Calculated properties

- the gas-phase dissociation Si(NMe2)(OMe)2⁺ → Si(NMe2)(OMe)⁺ + OCH3: ωB97M-V//ωB97X-D3(BJ) (remark: not checked against measurements) fragmentation energy at 0 K 5.17 eV
- an isolated pair of neutral Pd and Xe atoms, lowest electronic state found, relative to the separate atoms: scalar-relativistic LDA (remark: not checked against measurements) E_int at R = 0.35 Å 9155.9 eV, E_int at R = 0.4 Å 6350.8 eV, E_int at R = 0.45 Å 4600.4 eV, E_int at R = 0.5 Å 3414.5 eV, E_int at R = 0.6 Å 1933.4 eV, E_int at R = 0.7 Å 1119.2 eV
- gaseous ZrF4(NH3)⁺, doublet, in loosely held pieces, cation of: amminetetrafluorozirconium: ωB97X-D3(BJ) zero-point energy correction 1.151 eV
- tetragonal (P42/nmc) HfO2 with La on 6.25% of the cation sites, Gd on 6.25% of the cation sites and compensating vacancies on 3.12% of the O sites, stress-free, one quasi-random Hf28La2Gd2O62 cell: DFT-PBEsol (remark: the same calculation in r2SCAN+rVV10 missed its lab check; the tetragonal cell is distorted, and is tetragonal only on average) average low-frequency dielectric constant at constant strain 35.3, minimum principal static dielectric constant (clamped, constant strain) 24.8, intermediate principal low-frequency dielectric constant at constant strain, ionic plus electronic 39.3, largest principal static dielectric constant at fixed strain 41.9